DFT results

With DFT-PBEsol, we obtain for a (100)-oriented Ti2V2CN surface (#12) (d_slab = 6.8 Å) a net spin moment of 0.16 μ_B/atom.